{"compound": "Sr2AmOsO6", "space_group": "P21/c", "method": "r2SCAN", "μ0M [T]": 0.25, "electron spin polarisation at εF [%]": 100}